Q: What does a mean-field microkinetic model on rev-vdW-DF2 (worse than guessing on published processes) give for thermal ALD of CoAl on Al/Co-terminated CoAl(110) from Co(iPr-amd)2, then Al(CH3)2Cl, then H2 (doses: 10 Pa for 2 s then 100 Pa for 10 s then 100 Pa for 10 s, with 5 s purges, iPr-amd: N,N'-diisopropylacetamidinate) (remark: this model missed its lab check; the precursor already loosens a ligand as it lands; the model has no sink for the precursor's carbon, so any that stays limits growth; the precursor may go on decomposing, so the real window may end far lower; the film may be impure)?
A: The T_min of the ALD window (scan range 50–400 °C) is 325 °C.

Task: estimate the a mean-field microkinetic model on rev-vdW-DF2 (worse than guessing on published processes) result for thermal ALD of NiSi on Ni/Si-terminated NiSi(111) from NiCl2, then Si2H6 (doses: 10 Pa for 2 s then 100 Pa for 10 s, with 5 s purges) (remark: this model missed its lab check; growth from the precursor alone may be false; some by-products' volatility is assumed; whether it grows is reversed if a metal atom can join or leave the film with one halogen; rests on which adsorbates are assumed to crowd each other; the precursor would condense; the film may be impure; a dose's limit may be the assumed depth at some temperatures; near this end, growth may be false, as a reactant would probably just condense).
Answer: T_min of the ALD window (scan range 50–400 °C) 175 °C and upper temperature limit of the ALD window (scanned from 50 to 400 °C) 175 °C